Simulation summary

RhIrCl6 (C2); DFT-r2SCAN; r2SCAN gap without SOC: 1.62 eV
C9H9BrN2O4 (P-1); DFT-r2SCAN; r2SCAN gap without SOC: 2.53 eV
Ca2AlVO6 (P21/c); DFT-r2SCAN; r2SCAN gap without SOC: 1.92 eV
AgBiSnTe3 (P21/m, No. 11); DFT-r2SCAN; r2SCAN gap without SOC: 0.65 eV
(C3H5ON2)(NO3) (Cc, No. 9); DFT-r2SCAN; r2SCAN gap without SOC: 4.06 eV
NaIO3 (sodium iodate) (Pnma, No. 62); DFT-r2SCAN; r2SCAN gap without SOC: 4.19 eV
ordered Cd0.5Zn0.5S (R3m, No. 160); DFT-r2SCAN; r2SCAN gap without SOC: 1.82 eV
Cs3Ag3Sb2 (R-3m, No. 166); DFT-r2SCAN; r2SCAN gap without SOC: 1.52 eV
CsRb3Tl2F6 (C2/m, No. 12); DFT-r2SCAN; r2SCAN gap without SOC: 4.46 eV
C3H10N2O3 (P21/c, No. 14); DFT-r2SCAN; r2SCAN gap without SOC: 5.69 eV
YAgS2 (P2/m); DFT-r2SCAN; r2SCAN gap without SOC: 2.36 eV
Li4AlNbO6 (C2, No. 5); DFT-r2SCAN; r2SCAN gap without SOC: 4.25 eV
Na2S2O5 (P21/c, No. 14); DFT-r2SCAN; r2SCAN gap without SOC: 3.91 eV
Rb2S2 (dirubidium disulfide) (P-62m, No. 189); DFT-r2SCAN; r2SCAN gap without SOC: 1.89 eV
Pb4La2O7 (P-1, No. 2); DFT-r2SCAN; r2SCAN gap without SOC: 2.66 eV
Rb2Hf(PO4)2 (P-3, No. 147); DFT-r2SCAN; r2SCAN gap without SOC: 5.56 eV
BaZr(PO4)2 (P-3, No. 147); DFT-r2SCAN; r2SCAN gap without SOC: 5.09 eV
RbTlGeS3 (C2/m); DFT-r2SCAN; r2SCAN gap without SOC: 2.07 eV
Na2BiSbO4 (C2); DFT-r2SCAN; r2SCAN gap without SOC: 1.53 eV
K2Sb4S7 (C2/c); DFT-r2SCAN; r2SCAN gap without SOC: 1.64 eV
Sr3AlN3 (P21/c, No. 14); DFT-r2SCAN; r2SCAN gap without SOC: 2.34 eV
TlLa5S8 (I-4, No. 82); DFT-r2SCAN; r2SCAN gap without SOC: 1.71 eV
CsTl2InCl4 (P2/m, No. 10); DFT-r2SCAN; r2SCAN gap without SOC: 2.59 eV
RbTl3Br4 (Cmmm, No. 65); DFT-r2SCAN; r2SCAN gap without SOC: 2.74 eV
GaF3 (Fd-3m); DFT-r2SCAN; r2SCAN gap without SOC: 6.45 eV [expt.: GaF3 (R-3c): band gap = 9.8 eV]
LuAlO3 (lutetium orthoaluminate) (Cmcm, No. 63); DFT-r2SCAN; r2SCAN gap without SOC: 4.13 eV
C26H24Cd2N6O14 (P-1); DFT-r2SCAN; r2SCAN gap without SOC: 2.27 eV
Sn2P2O7 (C2/c); DFT-r2SCAN; r2SCAN gap without SOC: 2.86 eV
Ba2BiV3O11 (P21/c, No. 14); DFT-r2SCAN; r2SCAN gap without SOC: 3.51 eV
NaTaN2 (R-3m, No. 166); DFT-r2SCAN; r2SCAN gap without SOC: 1.63 eV
Na6PoO5 (I4mm, No. 107); DFT-r2SCAN; r2SCAN gap without SOC: 2.48 eV
K3Ag3Ta2S8 (C2/c, No. 15); DFT-r2SCAN; r2SCAN gap without SOC: 2.55 eV